{"formula": "PbSbF7", "sg": "P-1", "xc": "r2SCAN+rVV10", "one-dimensional rms displacement of Pb atoms at 0 K [Å]": 0.039, "one-dimensional rms displacement of Sb atoms at 0 K [Å]": 0.035, "one-dimensional rms displacement of F atoms at 0 K [Å]": 0.067}
{"formula": "jarosite-type KFe3(SeO4)2(OH)6", "xc": "r2SCAN+U", "one-dimensional rms displacement of K atoms at 0 K [Å]": 0.060, "one-dimensional rms displacement of Fe atoms at 0 K [Å]": 0.042, "one-dimensional rms displacement of H atoms at 0 K [Å]": 0.135, "one-dimensional rms displacement of Se atoms at 0 K [Å]": 0.037, "one-dimensional rms displacement of O atoms at 0 K [Å]": 0.062}
{"formula": "Zn3Mn9O16", "sg": "P-4m2", "xc": "r2SCAN+U", "one-dimensional rms displacement of Zn atoms at 0 K [Å]": 0.041, "one-dimensional rms displacement of Mn atoms at 0 K [Å]": 0.039, "one-dimensional rms displacement of O atoms at 0 K [Å]": 0.053}
{"formula": "Fe6Si2B", "sg": "P-62m", "xc": "r2SCAN meta-GGA", "one-dimensional rms displacement of Fe atoms at 0 K [Å]": 0.040, "one-dimensional rms displacement of Si atoms at 0 K [Å]": 0.046, "one-dimensional rms displacement of B atoms at 0 K [Å]": 0.061}
{"formula": "chromium silicon telluride", "sg": "R-3", "xc": "r2SCAN+rVV10", "one-dimensional rms displacement of Cr atoms at 0 K [Å]": 0.045, "one-dimensional rms displacement of Si atoms at 0 K [Å]": 0.051, "one-dimensional rms displacement of Te atoms at 0 K [Å]": 0.039}
{"formula": "ytterbium(II) chloride", "sg": "Pbca", "xc": "r2SCAN meta-GGA", "one-dimensional rms displacement of Yb atoms at 0 K [Å]": 0.039, "one-dimensional rms displacement of Cl atoms at 0 K [Å]": 0.059}
{"formula": "hexagonal rubidium zinc fluoride", "xc": "r2SCAN meta-GGA", "one-dimensional rms displacement of Rb atoms at 0 K [Å]": 0.048, "one-dimensional rms displacement of Zn atoms at 0 K [Å]": 0.041, "one-dimensional rms displacement of F atoms at 0 K [Å]": 0.067}
{"formula": "Cd2Sn2SbP3", "sg": "C2", "xc": "r2SCAN+rVV10", "one-dimensional rms displacement of Cd atoms at 0 K [Å]": 0.046, "one-dimensional rms displacement of Sn atoms at 0 K [Å]": 0.040, "one-dimensional rms displacement of Sb atoms at 0 K [Å]": 0.040, "one-dimensional rms displacement of P atoms at 0 K [Å]": 0.051}
{"formula": "PtBe5", "sg": "F-43m", "xc": "r2SCAN meta-GGA", "one-dimensional rms displacement of Pt atoms at 0 K [Å]": 0.026, "one-dimensional rms displacement of Be atoms at 0 K [Å]": 0.063}
{"formula": "wolframite-type gallium tantalate", "sg": "P2/c", "xc": "r2SCAN meta-GGA", "one-dimensional rms displacement of Ga atoms at 0 K [Å]": 0.036, "one-dimensional rms displacement of Ta atoms at 0 K [Å]": 0.026, "one-dimensional rms displacement of O atoms at 0 K [Å]": 0.051}
{"formula": "AlB2-type BaGa2", "xc": "r2SCAN meta-GGA", "one-dimensional rms displacement of Ba atoms at 0 K [Å]": 0.043, "one-dimensional rms displacement of Ga atoms at 0 K [Å]": 0.048}
{"formula": "double perovskite barium indium tantalate", "xc": "r2SCAN meta-GGA", "one-dimensional rms displacement of Ba atoms at 0 K [Å]": 0.036, "one-dimensional rms displacement of In atoms at 0 K [Å]": 0.030, "one-dimensional rms displacement of Ta atoms at 0 K [Å]": 0.026, "one-dimensional rms displacement of O atoms at 0 K [Å]": 0.061}